Calculated properties

Task: estimate the mTASK result for W2CrSe4Te2 (space group P3m1) (remark: not the ground state; doubtful).
Answer: calculated bandgap energy 0.77 eV

Q: What does vdW-DF3-opt2 give for ZnNiSb (space group F-43m)?
A: The electronic density of states near the Fermi level (within about 0.2 eV) is 0.387 states/eV per atom and the mean Fermi velocity ⟨vF⟩ is 8.239 10⁵ m/s.